Calculated properties

According to SCAN+rVV10, the point defect Li_i^{×} in CsGeO6I (P312) (27 atoms/cell) has a net spin moment of the cell of 1 μB and a largest spin moment on one atom of 0.152 μB.
At the r2SCAN+D3(BJ) level, a neutral N interstitial in ScHf3N2 (P-3m1) (36-atom cell, from the pure elements) shows a defect formation energy of -4.12 eV.
According to HSE06 hybrid DFT, an In3Ti2Hf3(10-10) slab (P6_3/mcm) (film 14.2 angstroms in thickness) has a density of states within about 0.2 eV of the Fermi level of 0.892 states/eV per atom.
At the r2SCAN+SOC level, Sb substituting for Ge in Pt2Ge (I4/mmm) (1 in 8) shows a substitution energy of 0.64 eV.
According to DFT (PBEsol), the (110) surface of TiTaFeCo (F-43m) (8.4 Å film) has a surface energy of 2.31 J/m2.
According to WC, an Al2GeO5(001) slab (Cmcm) (film 4.7 angstroms in thickness) has an electron affinity of 3.38 eV.
At the r2SCAN meta-GGA level, the point defect Ba_i^{×} in Ba4SbS2 (P2_1/m) (28 atoms/cell) shows a largest shift of a host atom of 1.602 Å.
At the r2SCAN+rVV10 level, Cu3NiPt2 (I4_1/amd) shows a volume of 12.5 Å³/atom.
According to HSE06 hybrid DFT, a PdLiH(110) slab (P4/mmm) (film 3.9 angstroms in thickness) has an electron affinity of 4.38 eV.
At the PET-OMat-S (machine-learned potential) level, WZn2MgN4 (I-42m) (remark: without LO-TO splitting) shows a top optical phonon of 865 cm-1.
According to HSE12s, the (11-20) surface of Pb3Se2Te (P-3m1) (8.8 Å film) has an electron affinity of 3.55 eV.
At the r2SCAN meta-GGA level, MnPt2Fe (Cmmm) shows a net moment of 2.05 μB/atom.